crystal, case, theory, remark, intensity-weighted band centre (harmonic) [cm^-1]
α-cristobalite SiO2(101) slab bearing 4.9 single silanols (≡Si-OH) per square nanometer of surface, "band of the Si-O stretch of OH bonded to Si (mixed with the bend of OH bonded to Si; motion of the slab's own bonds; the lower in wavenumber of 2 such; 2 modes per cell) at the reacting site after the step O-Hf(C5H5)(OH)2* + H2O → O-Hf(OH)3* + CpH (earlier: HfCp(NMe2)3 binds at O-H and loses NMe2 as HNMe2, then H2O replaces the grafted group's NMe2 with OH, releasing HNMe2 (twice)), slab model with a cell area of 1.6 nm²", rev-vdW-DF2, such values missed their lab check in r2SCAN+rVV10; the product may have lower forms, 882